Simulation summary

interstitial H in amorphous InGaZnO4 of low density (5.24 g/cm³), charge -1, with H bonded to Ga at 1.55 Å, and 2.57 Å from the nearest O by r2SCAN (remark: a learned potential made the glass; this method's wavenumbers just missed their lab check) → highest harmonic wavenumber of H 1946 cm-1, Bader charge of H -0.36 e